DFT results

Ni at the Σ5 (310)[001] symmetric tilt grain boundary in fcc Ag, substituting for Ag 3.1 Å from the boundary plane, one solute atom per 1.07 nm² / r²SCAN (remark: this method missed its lab check) / energy change on moving the solute from a substitutional site in bulk Ag to the segregation site 0.03 eV